Relaxed structures from a DFT study of a free-standing (110) film of 8 cation layers cut from polar orthorhombic (Pca21) Hf0.5Zr0.5O2; polar axis c, Hf and Zr in alternate planes, at -3% biaxial strain, bare

They can include metastable forms, forms that only their symmetry keeps from distorting, and reference structures, such as a clean host or a free molecule. Many lattices were held, and may come from another functional. Learned potentials proposed many of the starting structures, and made any amorphous part.

A film (8 Hf, 32 O and 8 Zr atoms), relaxed in r2SCAN+rVV10:
48
Lattice="4.9089 0 0 0 7.0562 0 0 0 29.3" pbc="T T F"
O 1.871 1.356 6.994
O 4.85 4.812 7.678
O 2.31 5.205 7.802
Zr 1.157 3.107 7.879
Hf 1.117 6.838 7.976
O 4.733 1.545 8.21
O 2.609 3.009 9.193
Hf 3.58 4.939 9.306
O 2.348 0.107 9.609
O 4.843 6.547 9.783
Zr 3.847 1.534 9.975
O 0.065 3.453 10.057
O 2.379 4.898 11.04
Zr 1.405 6.759 11.472
O 0.078 1.365 11.719
O 2.514 1.882 11.701
Hf 1.147 3.45 11.839
O 0.194 5.303 12.257
O 2.675 6.734 13.048
Hf 3.601 1.598 13.449
O 2.496 3.72 13.614
O 0.053 3.164 13.66
Zr 3.884 5.274 13.883
O 4.849 0.147 14.237
O 2.393 1.523 15.054
Zr 1.43 3.453 15.411
O 2.508 5.562 15.635
O 0.042 5.008 15.678
Hf 1.147 0.072 15.844
O 0.221 1.992 16.245
O 2.65 3.422 17.035
Hf 3.602 5.276 17.452
O 2.534 0.308 17.572
O 0.062 6.843 17.593
Zr 3.861 1.968 17.823
O 4.835 3.829 18.254
O 2.517 5.273 19.23
Zr 1.396 0.135 19.317
O 2.391 2.178 19.513
O 4.806 1.563 19.687
Hf 1.129 3.787 19.987
O 0.156 5.717 20.101
O 2.285 0.124 21.081
Hf 3.575 1.892 21.318
Zr 3.618 5.623 21.42
O 4.775 3.516 21.496
O 2.404 3.917 21.613
O 4.326 0.317 22.306
